With r2SCAN, we obtain for a neutral vacant Zn site (Va$_\text{Zn}$) in Cd1 Rb2 S4 Zn2 (space group C2/m) (cell size N$_{atoms}$ = 36) (remark: doubtful: the moment doesn't fit the electron count, so bands are partly filled on this k-mesh) a net spin moment of the cell of 0.502 μB and a largest spin moment on one atom of 0.201 μB.
Calculations on a Pb-for-Cu substitution (Pb$_\text{Cu}$) (site 2 of 2) in Cl6 Cu2 Sn1 (space group R3) (substituted fraction x = 1/8) with LDA (remark: doubtful: the moment doesn't fit the electron count, so bands are partly filled on this k-mesh) yield a net spin moment of the cell of 0.575 μB and a largest spin moment on one atom of 0.132 μB.